rhombohedral Mg₄PtSi₂ (R3̄m, no. 166), (112̄0)-oriented surface, 4.4 Å thick film by optB88-vdW (remark: doubtful: it includes the strain energy of another functional's geometry) => surface energy 1.0 J/m2
hexagonal Zr₆GaBi₂ (P6̄2m, no. 189), (101̄0)-oriented surface, 19.9 Å thick film by PET-OMat-S (machine-learned potential) => surface energy 1.2 J/m2
hexagonal Sc₆Sn₂Si (P6̄2m, no. 189), (101̄0)-oriented surface, 19.9 Å thick film by SOGGA (remark: doubtful: it includes the strain energy of another functional's geometry) => surface energy 1.5 J/m2
trigonal Ge₃SeTe₂ (P3m1, no. 156), (112̄0)-oriented surface, 4.1 Å thick film by PET-MAD-S 1.6 (machine-learned potential) => surface energy 0.2 J/m2
tetragonal Zr₄N₅ (I4/m, no. 87), (100)-oriented surface, 7.2 Å thick film by MS0 (remark: doubtful: it includes the strain energy of another functional's geometry) => surface energy 1.4 J/m2
CdS (R3m), (11-20) surface, 4.1 Å film by SevenNet-0 (machine-learned potential) => surface energy 0.3 J/m2
RuRh3 (P4/mmm), (110) surface, 5.7 Å film by SCAN+rVV10 (remark: doubtful: it includes the strain energy of another functional's geometry) => surface energy 3.2 J/m2
CsMoTeO6 (P312), (11-20) surface, 8.0 Å film by PET-OMat-S (machine-learned potential) => surface energy 0.3 J/m2